[r2SCAN] La2Pd6GeB (R-3m): E_f = -0.76 eV per atom
[r²SCAN+U+rVV10] CsPbFe2Br8 (Cm): E_f = -0.99 eV per atom
[r2SCAN] YbCr2Si2 (I4/mmm): E_f = -0.45 eV per atom
[r2SCAN] La5Y2Mg (Fmm2): E_f = -0.01 eV per atom
[r²SCAN+rVV10] C12H8Cl2N2 (P21/c): E_f = 0.03 eV per atom
[r2SCAN] Rh5Sn3 (Pbam): E_f = -0.40 eV per atom
[r²SCAN+rVV10] Rb2AuTaTe4 (Fddd): E_f = -0.72 eV per atom
[r2SCAN] BiGa2IrO8 (Cmmm): E_f = -1.36 eV per atom
[r2SCAN] LaIrCuGa2 (P4/nmm): E_f = -0.66 eV per atom
[r2SCAN] Ta5Nb2W5 (C2/m): E_f = -0.06 eV per atom
[r2SCAN] La4Ti3O12 (P-1): E_f = -3.56 eV per atom
[r²SCAN+U+rVV10] Rb3MnIn3Br8 (R-3m): E_f = -1.29 eV per atom
[r²SCAN+rVV10] Cs3Ce2BiTe6 (C2/m): E_f = -1.36 eV per atom
[r2SCAN] CaLaPd4 (F-43m): E_f = -0.78 eV per atom
[r2SCAN] Sc2Fe5GaB2 (P4/mbm): E_f = -0.23 eV per atom
[r2SCAN] NaPtAlO4 (Imma): E_f = -1.90 eV per atom
[r2SCAN] Ta2VSi6 (C222): E_f = -0.44 eV per atom
[r2SCAN] NbNiGe (I4/mmm): E_f = -0.49 eV per atom
[r2SCAN] Yb2Cu(BO3)2 (C2/m): E_f = -2.65 eV per atom
[r2SCAN] NpGa4 (Imma): E_f = -0.38 eV per atom
[r2SCAN] Y2RuAuAl4 (Amm2): E_f = -0.69 eV per atom
[r2SCAN] HfNiRuAl (F-43m): E_f = -0.69 eV per atom
[r²SCAN+U] Cs3Pu(PO4)2 (C2/m): E_f = -2.78 eV per atom
[r2SCAN] GdMoO4Br (P-1): E_f = -2.61 eV per atom
[r²SCAN+rVV10] CsErCuSe3 (Cmcm): E_f = -1.40 eV per atom
[r2SCAN] Y4Rh2Ga (R-3m): E_f = -0.68 eV per atom
[r²SCAN+rVV10] Li4MgBr6 (Cc): E_f = -1.65 eV per atom
[r2SCAN] NaBaPdH3 (P63/mmc): E_f = -0.51 eV per atom
[r2SCAN] Ag6HfF12 (R-3): E_f = -1.97 eV per atom
[r2SCAN] SrLa2MgRu (P4/mmm): E_f = -0.15 eV per atom
[r²SCAN+rVV10] Ag2HgCl6 (P21/c): E_f = -0.64 eV per atom
[r²SCAN+U] Mn3TiP6Te2O24 (R3): E_f = -2.22 eV per atom